First-principles data

* (10-10) Mn2Ge surface (P63/mmc, No. 194), terminated by half a layer of MnGe over 2 Mn and, on the other side, terminated by half a layer of MnGe over MnGe and 2 Mn: DFT-r2SCAN γ_avg 1.21 J/m², mean surface stress (fxx + fyy)/2 (tension positive) 1.5 N/m
* (1 0 1) GaRh2YCa surface (Imm2, No. 44), terminated by Ga over Y and, on the other side, terminated by Ca over 2 Rh: DFT-r2SCAN γ_avg 1.33 J/m², mean surface stress (fxx + fyy)/2 (tension positive) 2.2 N/m
* (1 1 0) InCu4Ca surface (F-43m, No. 216), terminated by 2 Cu over CaCu2In and, on the other side, terminated by CaCu2In over 2 Cu: DFT-r2SCAN γ_avg 1.27 J/m², mean surface stress (fxx + fyy)/2 (tension positive) 0.7 N/m
* (0001) SnP2S6 surface (R3, No. 146), terminated by 3 S over P: r2SCAN+rVV10 γ_avg 0.14 J/m², cleavage energy per unit area 17.0 meV/Å^2, mean surface stress (fxx + fyy)/2 (tension positive) -0.1 N/m
* (1 0 0) antiperovskite InY3C surface, terminated by YIn over Y2C and, on the other side, terminated by Y2C over YIn: DFT-r2SCAN γ_avg 1.25 J/m², mean surface stress (fxx + fyy)/2 (tension positive) 0.9 N/m
* (0 1 0) Rh3YSi2 surface (Imma, No. 74), terminated by Si over 2 Rh and, on the other side, terminated by YRh over Si: DFT-r2SCAN γ_avg 2.08 J/m², mean surface stress (fxx + fyy)/2 (tension positive) 0.9 N/m
* (1 1 2) BiPS4 surface (Ibca, No. 73), terminated by S over S, half a layer of S and 2 S and, on the other side, terminated by 2 S over half a layer of S and 2 S: r2SCAN+rVV10 γ_avg 0.27 J/m², mean surface stress (fxx + fyy)/2 (tension positive) 0.2 N/m
* ScZr2Cu3Al3 (Amm2), (131) surface, ending in CuAl over Zr and, on the other side, ending in 2 Cu over ScZr: DFT-r2SCAN γ_avg 1.75 J/m², mean surface stress (fxx + fyy)/2 (tension positive) 1.6 N/m
* Zn4OS3 (P-43m), (110) surface, ending in Zn over 2 S and, on the other side, ending in Zn2OS over Zn: DFT-r2SCAN γ_avg 0.49 J/m², ESS − EV (filled surface states) 0.11 eV, mean surface stress (fxx + fyy)/2 (tension positive) 0.1 N/m
* (1 1 1) PdLi2Sb surface (F-43m, No. 216), terminated by Li over Sb and, on the other side, terminated by Li over Pd: DFT-r2SCAN γ_avg 0.59 J/m², mean surface stress (fxx + fyy)/2 (tension positive) 0.1 N/m
* Sc5AsTe5 (C2/m), (001) surface, ending in Te over Sc and Te and, on the other side, ending in Te over Te and Sc: r2SCAN+rVV10 γ_avg 0.74 J/m², mean surface stress (fxx + fyy)/2 (tension positive) 0.7 N/m
* TbMgCo4 (F-43m), (110) surface, ending in TbMgCo2 over 2 Co and, on the other side, ending in 2 Co over TbMgCo2: DFT-r2SCAN γ_avg 1.78 J/m², mean surface stress (fxx + fyy)/2 (tension positive) 1.0 N/m
* (0 0 1) Co2SrGeN surface (Cmcm, No. 63), terminated by SrGe over Co and, on the other side, terminated by Co over N: DFT-r2SCAN γ_avg 1.54 J/m², mean surface stress (fxx + fyy)/2 (tension positive) 0.7 N/m
* Cu2AlBSe4 (I-4), (110) surface, ending in CuBSe2 over Se and, on the other side, ending in Se over CuAl: DFT-r2SCAN γ_avg 0.39 J/m², empty surface state depth below EC 0.67 eV, mean surface stress (fxx + fyy)/2 (tension positive) 0.8 N/m
* (1 1 0) GaMg2AgTe4 surface (I-42m, No. 121), terminated by Te over 2 Mg and, on the other side, terminated by AgGaTe2 over Te: r2SCAN+rVV10 γ_avg 0.43 J/m², mean surface stress (fxx + fyy)/2 (tension positive) 0.4 N/m
* (2 1 0) MoTi3N4 surface (Pm-3m, No. 221), terminated by half a layer of Ti2N2 over TiMoN2: DFT-r2SCAN γ_avg 2.07 J/m², mean surface stress (fxx + fyy)/2 (tension positive) 2.1 N/m
* (10-10) GaInTi4N2 surface (P-6m2, No. 187), terminated by In (out of Ti2In) over 2 Ti (out of Ti2Ga) and 2 N and, on the other side, terminated by Ga (out of Ti2Ga) over 2 Ti (out of Ti2In) and 2 N: DFT-r2SCAN γ_avg 1.64 J/m², mean surface stress (fxx + fyy)/2 (tension positive) 2.2 N/m
* EuAu3(CN)6·3H2O (P63/mcm), (10-11) surface, ending in H (out of EuCHO) over H, half a plane of N, O (out of NO), half a plane of C, 0.5 Au (out of 3 Au), half a plane of C, N (out of NO), half a plane of N, H, H (out of CH), EuCO (out of EuCHO), H, H, NO (out of N2O) and C and, on the other side, ending in N (out of N2O) over H (out of EuCHO), C (out of CH), H, half a plane of N, O (out of NO), half a plane of C, N, C, 2.5 Au (out of 3 Au), C, N, half a plane of C, N (out of NO), half a plane of N, H, CH, EuCO (out of EuCHO) and H: r2SCAN+rVV10 γ_avg 0.48 J/m², mean surface stress (fxx + fyy)/2 (tension positive) 0.3 N/m
* Rb4Mg3H10 (Cmce), (110) surface, ending in H over Mg and, on the other side, ending in Rb over MgH2: DFT-r2SCAN γ_avg 0.35 J/m², empty surface state depth below EC 0.26 eV, mean surface stress (fxx + fyy)/2 (tension positive) 0.2 N/m
* La3Au4Ge4 (Immm), (001) surface, ending in La over 2 Au and, on the other side, ending in LaGe2 over La: DFT-r2SCAN γ_avg 1.11 J/m², mean surface stress (fxx + fyy)/2 (tension positive) 1.5 N/m
* (1 1 0) Ag3P11 surface (Cm, No. 8), terminated by Ag over P and, on the other side, terminated by P over P and Ag: DFT-r2SCAN γ_avg 0.59 J/m², mean surface stress (fxx + fyy)/2 (tension positive) -0.2 N/m
* (1 1 0) cubic Laves phase Pd2Sr surface (Fd-3m, No. 227), terminated by SrPd over Pd and, on the other side, terminated by Pd over SrPd: DFT-r2SCAN γ_avg 1.20 J/m², mean surface stress (fxx + fyy)/2 (tension positive) 0.6 N/m
* (2 1 0) cubic MoSrO3 surface, terminated by MoO1.5 (out of MoO2) over SrO and, on the other side, terminated by 0.5 O (out of MoO2) over SrO: DFT-r2SCAN γ_avg 1.52 J/m², mean surface stress (fxx + fyy)/2 (tension positive) 0.6 N/m
* (0001) Ga2Y surface (P6/mmm, No. 191), terminated by Y over 2 Ga and, on the other side, terminated by 2 Ga over Y: DFT-r2SCAN γ_avg 1.63 J/m², mean surface stress (fxx + fyy)/2 (tension positive) -1.2 N/m
* (1 1 1) Al2Gd surface (Fd-3m, No. 227), terminated by 3 Al over Gd and, on the other side, terminated by Gd over Al: DFT-r2SCAN γ_avg 1.31 J/m², mean surface stress (fxx + fyy)/2 (tension positive) 1.3 N/m
* (1 1 1) inverse Heusler GaCoFe2 surface, terminated by Fe over Ga and, on the other side, terminated by Fe over Co: DFT-r2SCAN γ_avg 2.22 J/m², mean surface stress (fxx + fyy)/2 (tension positive) 0.4 N/m
* (10-11) ε-InNi surface, terminated by In over InNi and, on the other side, terminated by 2 Ni over In: DFT-r2SCAN γ_avg 1.45 J/m², mean surface stress (fxx + fyy)/2 (tension positive) 1.0 N/m
* (1 0 1) AlGaAg2S4 surface (I-4, No. 82), terminated by Ag over S, Ag, S and Ga and, on the other side, terminated by S over Al: DFT-r2SCAN γ_avg 0.53 J/m², mean surface stress (fxx + fyy)/2 (tension positive) -0.1 N/m
* (1 0 0) GaMoTaTi surface (P4mm, No. 99), terminated by MoGa over TiTa and, on the other side, terminated by TiTa over MoGa: DFT-r2SCAN γ_avg 2.81 J/m², mean surface stress (fxx + fyy)/2 (tension positive) 1.6 N/m
* Er5Au2Bi (I4/mcm), (110) surface, ending in Er2Bi2 over 2 Er and, on the other side, ending in 2 Er over Au: DFT-r2SCAN γ_avg 1.18 J/m², mean surface stress (fxx + fyy)/2 (tension positive) 1.5 N/m
* (10-10) HfSc2Ba3O9 surface (P-3m1, No. 164), terminated by 2 O over BaScO, 2 O and BaHfO and, on the other side, terminated by BaScO over 2 O and BaHfO: DFT-r2SCAN γ_avg 0.95 J/m², mean surface stress (fxx + fyy)/2 (tension positive) 0.2 N/m
* (1 0 1) Co2HoSi2 surface (I4/mmm, No. 139), terminated by Ho over Co and, on the other side, terminated by Co over Si: DFT-r2SCAN γ_avg 2.41 J/m², mean surface stress (fxx + fyy)/2 (tension positive) 0.9 N/m